Computed values

r2SCAN meta-GGA gives Cu₄SrBaSi₂ [P-6m2, no. 187] a width of hyperbolic range of 0.00 eV and a mean interband ε2 from 800 to 2500 nm of 20.

r²SCAN+rVV10 gives Nd₂PrRb₃Te₆ [C2/m, no. 12] a hole mass (along b) of 0.40 m_e, a hole mass (along a) of 0.40 m_e and a hole mass (normal to the ab plane) of 2.2 m_e.

r2SCAN meta-GGA predicts that Cu₃NiSc₂ [R-3m, no. 166] has an electrons per atom (filled shells, Sc 3d) of 1.9, a band centre from the Fermi level (filled shells, Sc 3d) of -2.17 eV, an electrons per atom (filled shells, Ni 3d) of 8.9, a band centre from the Fermi level (filled shells, Ni 3d) of -2.05 eV, an electrons per atom (filled shells, Cu 3d) of 9.7 and a band centre from the Fermi level (filled shells, Cu 3d) of -3.48 eV.

r2SCAN meta-GGA predicts that ZnPt₅As [P4/mmm, no. 123] has a nearest neighbours (Pt–As) of 2.53 Å and a nearest neighbours (Pt–Zn) of 2.77 Å.

r2SCAN meta-GGA predicts that RhCu3Al6 [Pnnm] has a states at the Fermi level of 0.22 per eV per atom.

r2SCAN meta-GGA predicts that Nd2WC2 [P42/mnm] has an electrons per atom (filled shells, Nd 5d) of 2.2, a band centre from the Fermi level (filled shells, Nd 5d) of -2.46 eV, an electrons per atom (filled shells, W 5d) of 4.6, a band centre from the Fermi level (filled shells, W 5d) of -3.29 eV, an electrons per atom (filled shells, C 2p) of 3.2 and a band centre from the Fermi level (filled shells, C 2p) of -3.43 eV.

r2SCAN meta-GGA predicts that FeMoBaP₂ [I-4m2, no. 119] has an electrons per atom (filled shells, P 3p) of 4.0 and a band centre from the Fermi level (filled shells, P 3p) of -3.92 eV.

r2SCAN meta-GGA gives IrNdGe [Pnma, no. 62] a shear modulus of 42.6 GPa, a Young's modulus of 115 GPa, a Poisson ratio of 0.35, a density of 11.3 g/cm³, a hydrostatic bulk modulus of 129 GPa and a universal anisotropy index of 0.34.